DFT results

According to PBEsol, a two-dimensional crystal of tantalum tungsten telluride TaWTe4 (biaxially strained in plane by +1%) has a work function of 4.94 eV.
According to rev-vdW-DF2, a sheet of ZrSnSe4 has a work function of 6.07 eV.
According to PBEsol, a sheet of NbSe2 (+2% uniaxial strain along a shortest lattice vector, other dimensions held) has a work function of 5.61 eV.
According to r2SCAN, a two-dimensional crystal of niobium tungsten sulfide NbW3S8 (uniaxial strain of -1.2% parallel to the shortest primitive vector) has a work function of 5.86 eV.
According to optB86b-vdW, a two-dimensional crystal of vanadium niobium sulfide VNbS4 (biaxially strained in plane by +1%) (remark: doubtful) has a work function of 6.12 eV.
At the PBE level, a sheet of Ga2Se2Te (on the lattice of Sb2Se2Te) (remark: doubtful) shows a work function of 5.43 eV.
According to LDA, a sheet of TaTe2 has a work function of 5.16 eV.
According to PBE, a two-dimensional crystal of tantalum tungsten sulfide TaWS4 (biaxially strained in plane by +1.2%) has a work function of 5.87 eV.
At the PBE level, a two-dimensional crystal of titanium tin selenide TiSnSe4 shows a work function of 5.78 eV.
According to PBEsol, a two-dimensional crystal of GeBiSbS4 (remark: doubtful) has a work function of 5.98 eV.
According to LDA, a two-dimensional crystal of HfSeTe has a work function of 5.12 eV.
According to LDA, a two-dimensional crystal of VPBr (biaxially strained in plane by +1%) (remark: doubtful) has a work function of 4.37 eV.